crystal  system  theory  remark  difference of the Hf 4f binding energy from that of gaseous HfF4 (the solid's counted from the Fermi level, and the gas's from the vacuum level) [eV]
non-crystalline HfO₂ confined between the (001) faces of two Ti₃AlC electrodes  Hf atom (bonded to 5 O at 2.04 to 2.14 Å and 1 F at 2.28 Å; bonded to the added F; 2.9 Å into the amorphous HfO2 from the electrode's outer plane) at F on O's site (1.8 Å into the amorphous HfO2 from the electrode's outer plane) in a stack  r2SCAN ΔSCF  atoms' shifts narrowly missed their lab check; one small model of the interface; the stack's own moments are left out; a final state screened by an electron from the metal, up to 1 eV under the poorly screened one; the oxide's binding energies are probably too high  -8.12